First-principles data

* SF₆ on amorphous InGaZnO₄ with 6.9 OH/nm², molecular adsorbate, areal density 0.86 nm⁻²: RPBE-D3//r²SCAN+rVV10 (remark: not checked against measurements; one small patch, and a learned potential made the glass; the surface is metastable, as it has a lower form) adsorption energy E_ads (negative = exothermic) -0.28 eV
* HNO₃ adsorbed on the α-cristobalite SiO₂ (101) surface (4.9 single silanols nm⁻²), molecular adsorbate, areal density 0.61 nm⁻²: rev-vdW-DF2//r²SCAN+rVV10 (remark: the same calculation in r2SCAN+rVV10 missed its lab check) adsorption energy E_ads (negative = exothermic) -0.65 eV
* Si(OMe)4 adsorbed on bare Cu(111), molecular adsorbate, areal density 1.14 nm⁻²: vdW-DF2 (remark: the same calculation in r2SCAN+rVV10 missed its lab check) adsorption energy E_ads (negative = exothermic) -0.58 eV
* GaEt3 adsorbed on β-Si3N4(0001) with 6.0 F and 6.0 NH per nm², coverage 0.67 per nm², intact: r²SCAN+rVV10 (remark: not checked against measurements) adsorption energy E_ads (negative = exothermic) -0.77 eV
* SiH2Cl2 adsorbed on bare GaN(10-10), coverage 1.01 per nm², intact: HSE06-D3//r²SCAN+rVV10 (remark: not checked against measurements; at best metastable, as a reacted form is lower in r2SCAN+rVV10) adsorption energy E_ads (negative = exothermic) -0.86 eV
* BuSH adsorbed on hydroxylated monoclinic HfO2(-111), with 2.3 terminal OH and 2.3 bridging OH per nm², molecular adsorbate, areal density 0.76 nm⁻²: ωB97M-V//r²SCAN+rVV10 (remark: not checked against measurements) adsorption energy E_ads (negative = exothermic) -1.27 eV
* ClF3 adsorbed on hydroxylated α-Al2O3(0001), with 15.3 bridging OH per nm², coverage 0.73 per nm², intact: rev-vdW-DF2//r²SCAN+rVV10 (remark: not checked against measurements) adsorption energy E_ads (negative = exothermic) -1.24 eV
* benzaldehyde adsorbed on TiN(111), with a full layer of O in the places of the next N, molecular adsorbate, areal density 1.08 nm⁻²: r²SCAN+rVV10 (remark: not checked against measurements; an idealized termination; a bond of the surface opens) adsorption energy E_ads (negative = exothermic) -1.06 eV
* Si₂H₆(ads) on (CH₃)₃CN-precovered Mo(110) with a (CH₃)₃CN areal density of 1.7 × 10^14 cm⁻², slab cell with a surface area of 1.75 nm²: optB88-vdW//rev-vdW-DF2 (remark: the same calculation in rev-vdW-DF2 missed its lab check on clean surfaces; an adsorbed state may be short-lived; only a state on top of the layer, and a chemisorbed one may have been missed; it may split as it lands) E_ads (negative if bound) -0.41 eV
* acetic acid adsorbed on hydroxylated bixbyite Y2O3(111), with 3.1 bridging OH per nm², molecular adsorbate, areal density 0.52 nm⁻²: RPBE-D3//r²SCAN+rVV10 (remark: not checked against measurements; at best metastable, as a reacted form is lower in r2SCAN+rVV10) adsorption energy E_ads (negative = exothermic) -0.85 eV
* InCl₃ on Ru(0001) with one hcp-hollow O per four surface Ru atoms in a (2×2) arrangement, molecular adsorbate, areal density 0.99 nm⁻²: r²SCAN+rVV10 (remark: not checked against measurements; partly dissociated, with a bond stretched by over 18%; counts from the monomer, though the vapour can be largely dimers; at best metastable, as a reacted form is lower in r2SCAN+rVV10) adsorption energy E_ads (negative = exothermic) -3.17 eV
* OH adsorbed on W(110), with half a layer of O in threefold hollows (2×1), coverage 0.88 per nm², intact: RPA@PBEsol//r²SCAN+rVV10 (remark: not checked against measurements) adsorption energy E_ads (negative = exothermic) -3.88 eV
* AlHBr₂ adsorbed on the Al-terminated Al₃Ti(110) surface: rev-vdW-DF2 (remark: this method missed its lab check) E_ads (negative if bound) -2.12 eV, energy of formation from Al(s), HBr(g) and H₂(g) -3.76 eV
* CH₃CCH on the (111) surface of rhodium: rev-vdW-DF2 (remark: this method missed its lab check) E_ads (negative if bound) -2.83 eV, formation energy with CH₄(g) and H₂(g) as reference states 2.00 eV
* SiH₃(NiPr₂) on the wurtzite ZnO(10-10) facet, hydroxylated with 3.0 terminal and 3.0 bridging OH per nm² and carrying 3.0 H₂O per nm², molecular adsorbate, areal density 0.75 nm⁻²: ωB97M-V//r²SCAN+rVV10 (remark: not checked against measurements; at best metastable, as a reacted form is lower in r2SCAN+rVV10) adsorption energy E_ads (negative = exothermic) -0.69 eV
* SiMe2Cl2 adsorbed on a free monolayer of MoS2, molecular adsorbate, areal density 0.72 nm⁻²: RPBE-D3//r²SCAN+rVV10 (remark: not checked against measurements) adsorption energy E_ads (negative = exothermic) -0.43 eV
* Mo(NMe2)4 adsorbed on hydroxylated monoclinic ZrO2(-111), with 4.5 bridging OH per nm², coverage 0.75 per nm², intact: r²SCAN+rVV10 (remark: not checked against measurements; a lower magnetic state wasn't used; at best metastable, as a reacted form is lower in r2SCAN+rVV10; a bond of the surface opens) adsorption energy E_ads (negative = exothermic) -1.64 eV
* Al(CH₃)₃/NiAl(110) (Al/Ni termination, acac precoverage 1.2 × 10¹⁴ cm⁻²), 1.64 nm² cell, acac: acetylacetonate: rev-vdW-DF2 (remark: this method missed its lab check on clean surfaces) E_ads (negative if bound) -1.01 eV
* CF on clean RuAl(110), molecular adsorbate, areal density 1.00 nm⁻²: RPBE (remark: the same calculation in r2SCAN+rVV10 missed its lab check; at best metastable, as a reacted form is lower in r2SCAN+rVV10) adsorption energy E_ads (negative = exothermic) -4.72 eV
* HfCl₄ on the bare 4H-SiC(11-20) surface, molecular adsorbate, areal density 0.93 nm⁻²: RPBE-D3//r²SCAN+rVV10 (remark: the same calculation in r2SCAN+rVV10 missed its lab check) adsorption energy E_ads (negative = exothermic) -2.68 eV
* CHF₃/Si(100)-(2×1)-Cl (one Cl bonded to each dimer atom), molecular adsorbate, areal density 0.85 nm⁻²: r²SCAN+rVV10 (remark: not checked against measurements) adsorption energy E_ads (negative = exothermic) -0.20 eV
* Ni(EtCp)2 adsorbed on Ni/Si-terminated NiSi(111): RPBE//rev-vdW-DF2 (remark: the same calculation in rev-vdW-DF2 missed its lab check) E_ads (negative if bound) -0.59 eV, energy of formation from Ni(s), CH₄(g) and H₂(g) 16.42 eV
* adsorbed cyclic CH₂CH₂CH₂CH₂CH₂ on the CoSi(100) surface exposing both Co and Si: rev-vdW-DF2 (remark: this method missed its lab check) E_ads (negative if bound) -0.63 eV, formation energy with CH₄(g) and H₂(g) as reference states 2.83 eV
* SiBr₃I adsorbed on tetragonal MoSi₂(110) with mixed Mo/Si termination: r²SCAN+rVV10//rev-vdW-DF2 (remark: the same calculation in rev-vdW-DF2 missed its lab check) E_ads (negative if bound) -2.60 eV, formation energy with HBr(g), SiH₄(g), HI(g) and H₂(g) as reference species -5.63 eV
* SiH₃I adsorption on Ru/Si-terminated CsCl-type RuSi(110): rev-vdW-DF2 (remark: this method missed its lab check; a pose with a barely broken bond is lower; some starts fell apart, so it may be short-lived) E_ads (negative if bound) -1.77 eV, formation energy referenced to gas-phase SiH₄, HI and H₂ -2.42 eV
* Ti(NMe2)4 adsorbed on bare CoSi2(111), ending in a Si-Co-Si trilayer, coverage 0.91 per nm², intact: rev-vdW-DF2 (remark: not checked against measurements) adsorption energy E_ads (negative = exothermic) -2.58 eV
* Ta(NMe2)5 adsorbed on bare MgO(100), molecular adsorbate, areal density 0.71 nm⁻²: ωB97M-V//r²SCAN+rVV10 (remark: not checked against measurements) adsorption energy E_ads (negative = exothermic) -1.01 eV
* atomic Br adsorbed on Si-terminated HfSi(210) (axes b < c < a): RPBE//rev-vdW-DF2 (remark: the same calculation in rev-vdW-DF2 missed its lab check) E_ads (negative if bound) -3.09 eV, formation energy with HBr(g) and H₂(g) as reference states -1.50 eV
* CH₂CHCHCH₂ on the (211) surface of iridium: optB88-vdW//rev-vdW-DF2 (remark: the same calculation in rev-vdW-DF2 missed its lab check) E_ads (negative if bound) -3.26 eV, formation energy with CH₄(g) and H₂(g) as reference states 1.45 eV
* hexafluorobutadiene adsorbed on θ-TaN(0001), with a full layer of NH in the places of the next N, coverage 1.12 per nm², intact: rev-vdW-DF2 (remark: not checked against measurements; an idealized termination) adsorption energy E_ads (negative = exothermic) -0.35 eV